## PtSbSe (Pmn21), (110) surface, 9.6 Å film
optB88-vdW results
work function: 4.77 eV

## ScPdAuZn (F-43m), (110) surface, 13.5 Å film
r2SCAN+D3(BJ) results
work function: 4.07 eV